First-principles data

Crystal	Symmetry	Case	Functional	Remark	Result
LuV0.25Ni0.75O3	Pnma	random alloy	r2SCAN+U	-	ΔEf -2.8 eV atom⁻¹
gallium arsenide (GaAs)	-	complex formed by zinc substituting for gallium and indium substituting for gallium	hybrid DFT (HSE06)	shallow levels aren't counted	lowest-energy charge state throughout the bandgap -1 e
cubic Laves phase GdRh2	-	(311) face, Rh-terminated, with Gd beneath and, on the other side, Gd-terminated, with 3 Rh beneath	DFT (r2SCAN)	-	average surface energy of the two slab faces 1.87 J m⁻²; mean surface stress (fxx + fyy)/2 (tension positive) 2.3 N/m
Bi4MgO8	P-1	(010) surface, ending in half a plane of Bi over O, from the bulk band edges	hybrid DFT (HSE06)	-	EA 3.6 eV